- La5PtGe2 [Pbam]: DFT (r2SCAN) unscreened Drude ħω_p 1.63 eV, lowest bare plasma energy over all polarisations 1.08 eV, energy of the lowest plasmon mode 12.51 eV, plasmonic FOM (−Re ε/Im ε) at 633 nm 0.08, percentage of solar radiation absorbed by an opaque slab 46 %, visible light transmission (VLT) through a 10 nm film 29 %
- CuZnGa3 [C2/m]: DFT (r2SCAN) unscreened Drude ħω_p 8.31 eV, lowest bare plasma energy over all polarisations 7.40 eV, energy of the lowest plasmon mode 13.62 eV, plasmonic FOM (−Re ε/Im ε) at 633 nm 1.1, percentage of solar radiation absorbed by an opaque slab 17 %, visible light transmission (VLT) through a 10 nm film 13 %